Simulation summary

Task: estimate the SevenNet-l3i5+D3(BJ) (machine-learned potential) result for triclinic Mg3 O12 Si2 Ti2 Zn1 [P1].
Answer: formation enthalpy -2.7 eV per atom

Task: estimate the vdW-DF-C09 result for cubic Rh1 Sn2 [Fm-3m].
Answer: formation enthalpy -0.4 eV per atom